Calculated properties

When diffusion of the Sc self-interstitial along the coincidence interface of Al3Sc(111) with N-terminated TiN(111) (1:4 supercell match, relative rotation 0°, with the strain (-3.4% and -3.4%) applied to TiN) is calculated with RPBE (remark: the same calculation in r2SCAN missed its lab check; an idealized interface; the defect's lowest form includes an antisite, and might come apart), the segregation energy from the same defect in bulk Al3Sc (negative if bound) is -1.85 eV. When an In atom (bonded to 6 O; 3.60 Å from the defect) at interstitial H (charge +1; as a hydroxyl; nearest metals In at 2.6 Å, In at 2.6 Å, In at 2.8 Å, In at 2.8 Å and In at 3.5 Å) in amorphous form of In2O3 is calculated with r²SCAN (remark: not checked against measurements; a learned potential made the glass; without the cell's charged background, about 0.2 eV higher per unit of positive charge; with the core hole its sign may differ), the initial-state In 1s binding-energy shift (relative to its element's mean in the defect-free film) is -0.20 eV and the initial-state In 1s binding-energy shift (relative to the same atom without the defect) is 0.00 eV. When a C atom (in C7H12NOZr; bonded to 3 H and N; one of 2 alike) of the adsorbed product of the step O-Zr(C5H5)(NMe2)2* + H2O → O-Zr(C5H5)(NMe2)(OH)* + HNMe2 (earlier: ZrCp(NMe2)3 binds at O-H and loses NMe2 as HNMe2) on hydroxylated monoclinic ZrO2(-111) surface (4.5 bridging OH/nm²) (surface coverage 0.75 nm⁻²) is calculated with HSE06 ΔSCF on r2SCAN+rVV10 geometries (remark: its lab check passed, but had no case like this; the product may have lower forms), the core-level C 1s binding energy (from the vacuum level of the adsorbate-free surface, calibrated to one measured line) is 290.06 eV. We ran ωB97X-D3(BJ) on the vapor-phase ligand metathesis of GaF3 with SiH2Cl2 giving GaClF2 and SiH2ClF and found that its reaction entropy at 298 K and 1 bar is 13.8 J/(mol K) and its zero-point contribution to the reaction enthalpy is 1.0 kJ/mol. We ran r2SCAN+rVV10 on the reaction O-SiH(NMe2)2* + O3 → O-SiH(NMe2)(NMeCH2-OOOH)* (oxidant's insertion; following O-H* + SiH(NMe2)3 → O-SiH(NMe2)2* + HNMe2; the grafted Si is bonded to one O of the surface) on silanol-terminated SiO2(101) in the α-cristobalite structure, αOH = 4.9 OH/nm² (single silanols only) (1.63 nm² surface cell) (remark: an electron probably moves on adsorption; the surface has already gained unpaired spins) and found that its zero-point correction to the adsorption energy before reaction is 0.02 eV. We ran HSE06 (relaxed in HSE06) on substitutional F at the O site in a-InGaZnO with In:Ga:Zn = 1:3:2 (oxygen position formerly bound to gallium (1.85 Å) and indium (2.09, 2.09 Å), electron chemical potential at the CBM, atomic references ½F2 and ½O2) (remark: a learned potential made the glass; not checked against measurements; one site in one model) and found that its formation energy (charge +1) is -0.39 eV and its formation energy (charge -1) is -0.03 eV. We ran ωB97X-D3(BJ) on the gas-phase formation of Hf(CH3O)Cl3 and HCl from HfCl4 and CH3OH by protonolysis and found that its reaction entropy at 298 K and 1 bar is -2.3 J/(mol K) and its zero-point contribution to the reaction enthalpy is -10.5 kJ/mol. We ran LAK on r2SCAN geometries on an O atom (bonded to 1 Ga and 3 Zn; 3.09 Å from the defect) at an O vacancy holding one H (charge +1; as H on metal; the missing O was bonded to 1 Ga and 2 Zn; nearest metals Ga at 1.7 Å, Zn at 2.2 Å, Zn at 2.3 Å, Ga at 3.2 Å and Ga at 3.4 Å) in amorphous form of InGaZnO4 (remark: such values missed their lab check; a learned potential made the glass) and found that its quadrupole coupling C_Q of ¹⁷O is -2.27 MHz. We ran scalar-relativistic r2SCAN on the N–Pt pair (neutral atoms, isolated) (pair potential normalized to the Coulomb repulsion of the bare nuclei, lowest electronic state obtained) (remark: not checked against measurements; lacks spin-orbit coupling, which matters here) and found that its screening function (1.4 Å apart) is -0.000172 and its screening function (1.5 Å apart) is -0.000591. When O vacancy with added N near the amorphous Al2O3/amorphous InGaZnO4 interface (0.4 Å from interface 2 on the amorphous Al2O3 side) is calculated with HSE06 (remark: one site in one model), the net spin moment (charge state +4) is 1 μB, the length of the N atom's shortest bond, to O (charge state +4) is 1.28 Å, the intrinsic atomic orbital (IAO) charge of the N atom (charge state +4) is 0.12 e and the largest Hirshfeld spin of one atom, on N (charge state +4) is 0.51 μB. We ran r²SCAN on LiIrIn2 (Fm-3m) (remark: not checked against measurements) and found that its share of the Fermi surface area (open sheets) is 86 % and its share of the Fermi surface area (closed hole pockets) is 14 %. We ran rev-vdW-DF2 on CO adsorbed on Co/Si-terminated CoSi(100) precovered with 15.4 Si per nm² (1.17 nm² cell) and found that its shortest bond from adsorbate C to surface Si is 1.95 Å and its C-O bond length within the adsorbate is 1.20 Å. When the aqueous cleavage of the Ge-O bond of Ge(OH)3-OGe(OH)3 (a cluster model of GeO2) by acid hydrolysis with H3O⁺ (3 further explicit waters, etchant at 1 mol/L, associative path) is calculated with r2SCAN-D4/SMD//B3LYP-D4 (remark: this method missed its lab check; probably too high, as the hydronium must stay beside the bond), the Gibbs energy of the reactant complex relative to the separated reactants (25 °C) is 18.8 kJ/mol, the Gibbs energy of the first intermediate relative to the separated reactants (adduct, 25 °C) is 40.1 kJ/mol, the Gibbs energy of the second intermediate relative to the separated reactants (adduct, 25 °C) is 42.2 kJ/mol, the Gibbs energy of the third transition state relative to the separated reactants (H transfer, 25 °C) is 43.5 kJ/mol, the Gibbs energy of the third intermediate relative to the separated reactants (adduct, 25 °C) is 43.0 kJ/mol and the Gibbs energy of the fourth transition state relative to the separated reactants (Ge-O breaks, 25 °C) is 45.9 kJ/mol. We ran DD-r2SCAN on interstitial Tc in diamond cubic Si (Fd-3m) (net spin 0 μB at charge +1 and 1 μB at charge 0) (remark: such values missed their lab check) and found that its emission width at 0 K (electron capture at charge +1) is 0.05 eV and its emission width at 0 K (hole capture at charge 0) is 0.05 eV. When Hf0.5Zr0.5O2 + 6.25 at.% In + 6.25 at.% Ta (cation basis), orthorhombic Pbca, antipolar (fully relaxed, single Hf14Zr14In2Ta2O64 SQS) is calculated with LDA (remark: not checked against measurements), the theoretical band gap (counting any defect levels) is 3.71 eV. We ran CCSD(T)//ωB97X-D3(BJ) on the gas-phase dissociative electron attachment e⁻ + SiMe2(NHMe) → SiMe2 + NHMe⁻ (remark: not checked against measurements) and found that its thermochemical threshold energy at 0 K is 2.71 eV. We ran CCSD(T)//ωB97X-D3(BJ) on the gas-phase dissociative electron attachment e⁻ + AsCl2(NEtMe) → AsCl(NEtMe)⁻ + Cl (remark: not checked against measurements) and found that its thermochemical threshold energy at 0 K is 1.84 eV. When a Si vacancy with added 2 H near the interface of SiO2 on the polar faces of 4H-SiC (distance from interface 1 3.2 Å, within 4H-SiC, (0001) Si-face in contact with SiO2) is calculated with r²SCAN (remark: one site in one model; not checked against measurements), the passivation reaction energy (negative if exothermic) exchanging atoms with H2 molecules (Fermi level at mid-gap of 4H-SiC) is -3.59 eV. We ran HSE06 on r2SCAN geometries on an O atom (bonded to 2 In and 1 Ga; 2.70 Å from the defect) at interstitial H (charge -1; as H on metal; nearest metals In at 1.8 Å, In at 2.0 Å, In at 2.4 Å, In at 3.2 Å and In at 3.6 Å) in amorphous indium gallium zinc oxide with an atomic ratio of In:Ga:Zn = 4:1:1 (remark: such values missed their lab check; a learned potential made the glass; the structure isn't a minimum in HSE06; usually not the lowest form at this charge; includes a lasting rearrangement of the glass) and found that its quadrupole coupling C_Q of ¹⁷O is 6.03 MHz. When an N atom (in C6H18N3Sn; bonded to 2 C and Sn, and to Al of the surface) of reacted Sn(NMe2)4 (split into C6H18N3Sn (on Al and Ru) and C2H6N (on Al and Ru)) on clean RuAl(110) (surface coverage 1.00 nm⁻²) is calculated with RPBE ΔSCF on r2SCAN+rVV10 geometries (remark: its lab check passed, but had no case like this; other products may be lower), the core-level N 1s binding energy (from the Fermi level, calibrated to one measured line) is 398.01 eV. We ran RPBE on the (332)[1-10] symmetric tilt grain boundary in C11b MoSi2 (remark: not checked against measurements) and found that its work of separation is 2.59 J/m². We ran PBEsol on HSE06 geometries on the model's 8 O atoms bonded to two Hf and one Si in the amorphous HfO2 in a stack of HfO2/SiO2 on Si(001) (model 2) (remark: atoms' shifts narrowly missed their lab check; one small model of the interface; includes this model's interface dipole) and found that its mean initial-state O 1s binding-energy shift (relative to the mean line inside the amorphous SiO2 on the channel's upper face) is -0.03 eV, its lowest initial-state O 1s binding-energy shift (relative to the mean line inside the amorphous SiO2 on the channel's upper face) is -0.62 eV and its highest initial-state O 1s binding-energy shift (relative to the mean line inside the amorphous SiO2 on the channel's upper face) is 0.28 eV. We ran DD-PBE0 on one N atom replacing one O atom in amorphous In-Zn oxide (In:Zn atomic ratio 1:5) (O site initially coordinated by four Zn (1.94, 1.94, 2.03, 2.14 Å), Fermi level at the CBM, chemical potentials from ½N2 and ½O2) (remark: a learned potential made the glass; not checked against measurements, and a related check on crystals missed; one site in one model) and found that its formation energy (charge +1) is 6.04 eV and its formation energy (charge -1) is 4.16 eV. We ran transition-state theory on r2SCAN+rVV10 on the reaction Si-OH + NH3 → Si-NH2 + H2O of one molecule with one Si-OH bond in SiO2 (amorphous, Si:OH = 6:1, model formula Si36O75H6) (at one 1.61 Å bond in a linkage with Si–O–H angle 131°, chosen for a low saddle-point energy, nearest neighbours 4 O for the attacked Si and 1 H plus 1 Si for the leaving O) (remark: not checked against measurements; the glass is a bond-switching model; other bonds change too; may be several orders of magnitude too high; the highest of 2 saddles; no tunnelling or back reaction) and found that its log10 of the rate constant in s⁻¹ (once the molecule is beside the bond, 25 °C) is -7.8 and its log10 of the rate per bond in s⁻¹ (in equilibrium with the gas at 1 bar, 25 °C) is -9.7.